compound  space group  case  functional  g(EF), electronic density of states per atom at the Fermi level [states/(eV atom)]
TiSi2  Cmcm  free-standing 0.78 nm diameter [100] nanowire, 12 atoms per repeat, as Ti4Si8  RPBE on rescaled r2SCAN geometries  0.596